Calculated properties

According to PBE+U, WCoYO₆ (P3̄1c, No. 163) has a magnetization M of 0.0 μB/atom.

According to GFN1-xTB (tight binding), ordered Sn₀.₁₂₅Si₀.₈₇₅ (P4̄3m, No. 215) (biaxial ε∥ = +0.5%, (001) plane) has an E(ε) − E(0) of 0.425 meV atom⁻¹ and a mean biaxial stress (tension positive) of 0.587 GPa.